Calculated properties

AgScF4 (space group P21/c); DFT-r2SCAN; elastic constant (C46) -13.0 GPa
AlF3 (space group Cmmm); DFT-r2SCAN; energy above hull 50 meV/atom; cohesive energy 5.38 eV/atom; density 2.81 g/cm³; vs measured: AlF3 (R-3c): cohesive energy 2067.5 kJ/mol (298 K, enthalpy of atomisation at 298.15 K), density 3.07 g/cm³ (288 to 298 K)
MnK3H6 (space group Fm-3m); DFT-r2SCAN; volume 15 Å³/atom
C11H9F3RuS (space group P-1); r²SCAN+rVV10; mean Bader basin volume (Ru) 17.7 Å³; mean Bader basin volume (C) 9.9 Å³; mean Bader basin volume (H) 6.4 Å³; mean Bader basin volume (S) 27.7 Å³; mean Bader basin volume (F) 16.0 Å³
Al4Ag4Y3 (space group Immm); DFT-r2SCAN; mean Bader charge (Y) 1.62 e; mean Bader charge (Ag) -1.40 e; mean Bader charge (Al) 0.19 e
LaPdAuSn2 (space group I-4m2); DFT-r2SCAN; permittivity at 633 nm (ε1) 0.44; permittivity at 633 nm (ε2) 16
Mo2LaO6 (space group P21); r²SCAN+U; bulk modulus 131 GPa
CaCs2Te2 (space group Ibam); r²SCAN+rVV10; nearest neighbours (Ca–Te) 3.04 Å; nearest neighbours (Cs–Te) 3.80 Å